{"compound": "polar orthorhombic hafnium oxide", "space_group": "Pca2_1, orthorhombic", "system": "nitrogen dopant on an oxygen site, charge +2, spin 1/2, on the O site with 3 Hf at a mean 2.10 Å, about C1 symmetry, nucleus: Hf with 7 O at 2.08 to 2.28 Å, 3.08 Å from the atom with the most spin", "method": "HSE06", "remark": "the electron may be partly the host's own; the isotropic part lacks core polarization", "¹⁷⁷Hf A-tensor eigenvalue of smallest magnitude [MHz]": 19.1, "principal component of A(¹⁷⁷Hf) with the second-largest magnitude [MHz]": 19.2, "¹⁷⁷Hf HFC principal value A_ii (greatest in magnitude) [MHz]": 26.4}